{"compound": "(101̄1) twin-boundary diffusion of the Ta vacancy in WC-type TaN", "method": "DFT (r2SCAN)", "remark": "not checked against measurements", "energy change on moving the defect from bulk TaN to the boundary (negative if energetically favourable) [eV]": -1.08}